DFT (PBEsol) predicts that trigonal Sc2AlN3 [P-3m1] has a volume of 10.2 Å³ per atom.